Computed values

formula; space group; system; functional; theoretical band gap [eV]
SrFeB; #129; (100) surface plane, thickness t = 7.4 Å; HSEsol; 0.00
In3Al2As4Sb; #44; (010) surface plane, thickness t = 6.4 Å; HSE; 0.44
HgGa2Se2; -; (010) film, about 9 Å thick ({11-20} on the underlying hexagonal axes), with S for the outermost Se; HSE; 1.38
In3GaTeSe3; Pm; sheet, 1 layer; r2SCAN+D3(BJ); 2.04
CrNi5; #123; -; HSE; 0.00
Ag2CdGeSe3Te; #8; (010) surface plane, thickness t = 12.6 Å; LDA; 0.66
CaMg5P4; #164; -; HSE; 1.95
BaMg2AuSi; #107; (100) surface plane, thickness t = 9.1 Å; HSE; 0.00